Calculations on CoNiBe4 in P4/mmm with r2SCAN yield a formation energy per atom of -0.3 eV atom⁻¹.
Calculations on LaAgTi2O6 in R32 with HSE06 yield a formation energy per atom of -2.8 eV atom⁻¹.
With r²SCAN+U+rVV10, we obtain for Cs2MnF6 in Fm-3m a formation energy per atom of -3.0 eV atom⁻¹.
With r2SCAN, we obtain for GdCd3 in P63/mmc a formation energy per atom of -0.3 eV atom⁻¹.
With r2SCAN, we obtain for ScCu2Si2 in I4/mmm a formation energy per atom of -0.5 eV atom⁻¹.
Calculations on TlCaHfF7 in Cmcm with HSE06 yield a formation energy per atom of -3.6 eV atom⁻¹.
Calculations on HfTaReOs in Pnma with PBE yield a formation energy per atom of -0.5 eV atom⁻¹.
Calculations on YCuBeSi2 in I-4m2 with PBE yield a formation energy per atom of -0.5 eV atom⁻¹.
With r²SCAN+rVV10, we obtain for Th(PO4)I in Pca21 a formation energy per atom of -2.9 eV atom⁻¹.
Calculations on CeB2C in Pmma with r2SCAN yield a formation energy per atom of -0.6 eV atom⁻¹.
With PBE, we obtain for LaRhTe in Pnma a formation energy per atom of -1.1 eV atom⁻¹.
With r2SCAN, we obtain for Al17Mo4S32 in R3m a formation energy per atom of -1.2 eV atom⁻¹.
Calculations on KBi2FeO6 in R3 with r2SCAN yield a formation energy per atom of -1.3 eV atom⁻¹.
With r2SCAN, we obtain for KVBr3 in P63/m a formation energy per atom of -1.6 eV atom⁻¹.
Calculations on Gd2ZnSi2 in P4/mbm with r2SCAN yield a formation energy per atom of -0.7 eV atom⁻¹.
With r2SCAN, we obtain for Cs2Ti2O5 in R-3m a formation energy per atom of -2.8 eV atom⁻¹.
With r²SCAN+rVV10, we obtain for B2SeS2 in Cm a formation energy per atom of -0.3 eV atom⁻¹.
Calculations on KPdCrF6 in Pmmm with r²SCAN+U yield a formation energy per atom of -2.5 eV atom⁻¹.
Calculations on Tl3OBr in P63/mmc with r²SCAN+rVV10 yield a formation energy per atom of -0.8 eV atom⁻¹.
With r2SCAN, we obtain for Pb2Th3O8 in I4/mmm a formation energy per atom of -3.3 eV atom⁻¹.
Calculations on GaAlP2 in Pmc21 with r²SCANh yield a formation energy per atom of -0.6 eV atom⁻¹.
With r2SCAN, we obtain for Li2LuYO4 in I-4m2 a formation energy per atom of -3.2 eV atom⁻¹.
With r²SCAN+rVV10, we obtain for Nd2SiSe in I41/amd a formation energy per atom of -1.5 eV atom⁻¹.
Calculations on Na2Mg3Pb2 in Ibam with r2SCAN yield a formation energy per atom of -0.2 eV atom⁻¹.
Calculations on FePdOCl3 in Pmn21 with r²SCAN+U+rVV10 yield a formation energy per atom of -1.0 eV atom⁻¹.
Calculations on lithium strontium orthosilicate (Li2SrSiO4) in P3121 with r2SCAN yield a formation energy per atom of -2.9 eV atom⁻¹.
With r2SCAN, we obtain for Ag2NiF6 in P21/c a formation energy per atom of -1.6 eV atom⁻¹.
With PBE, we obtain for L12 HfPt3 in Pm-3m a formation energy per atom of -1.1 eV atom⁻¹. Measurements on HfPt3 (P63/mmc) find a formation enthalpy of -513 kJ/mol (298 K).
With HSEsol, we obtain for KLiCd3S4 in R3m a formation energy per atom of -1.0 eV atom⁻¹.
Calculations on K4ZnAs2 in R-3m with HSE06 yield a formation energy per atom of -0.5 eV atom⁻¹.
Calculations on Na2Mn5As4 in R-3m with r2SCAN yield a formation energy per atom of -0.5 eV atom⁻¹.
With r2SCAN, we obtain for Na2PbP4O12 in I4/mcm a formation energy per atom of -2.3 eV atom⁻¹.